compound	system	functional	remark	binding energy (positive if bound) relative to interstitial F 1.8 Å into the amorphous Al2O3 (Fermi level at the VBM of monolayer MoS2) [eV]	binding energy (positive if bound) relative to interstitial F 1.8 Å into the amorphous Al2O3 (Fermi level at mid-gap of monolayer MoS2) [eV]	binding energy (positive if bound) relative to interstitial F 1.8 Å into the amorphous Al2O3 (Fermi level at the CBM of monolayer MoS2) [eV]
V_S–F complex near the a-Al<sub>2</sub>O<sub>3</sub>/1L-MoS<sub>2</sub> interface	d = 1.5 Å from interface 1 into ML MoS<sub>2</sub>	HSE06+D3(BJ)	one site in one model; includes a wider rearrangement of the stack; not checked against measurements	2.73	1.18	-0.68